InGaZnO4 (amorphous, quench rate = 270 K/ps), O atom (bonded to 2 In and 2 Zn; 3.53 Å from the defect) at an O vacancy holding one H (charge +1; as H on metal; the missing O was bonded to 1 In, 1 Ga and 1 Zn; nearest metals Ga at 1.8 Å, Zn at 1.9 Å, In at 2.2 Å, Zn at 3.2 Å and Ga at 3.2 Å) by LAK on r2SCAN geometries (remark: such values missed their lab check; a learned potential made the glass) → electric quadrupole coupling constant C_Q of the O-17 nucleus 1.99 MHz